DFT results

With HSE06 on r2SCAN+rVV10 geometries, we obtain for polar orthorhombic (Pca21) ZrO2 with Sc on 12.5% of the cation sites and compensating vacancies on 3.12% of the O sites ((001) film at +2% biaxial strain, one quasi-random Zr28Sc4O62 cell) (remark: not checked against measurements; the polar phase is strongly distorted) a calculated band gap (counting any defect levels) of 5.14 eV. With HSE06 ΔSCF, we obtain for an N atom (bonded to 3 Si at 1.66 to 1.73 Å; 2.3 Å from the defect's centre; 3.9 Å into the amorphous Si3N4 from the interface at the N face (000-1) of GaN) at an N vacancy (charge -1; 4.0 Å into the amorphous Si3N4 from the interface at the N face (000-1) of GaN) in a stack of GaN/Si₃N₄ heterostructure formed on the polar surfaces of GaN (remark: atoms' shifts narrowly missed their lab check; one small model of the interface; a bond of the stack has broken) a core-level N 1s binding-energy shift (relative to the same atom without the defect) of -0.56 eV.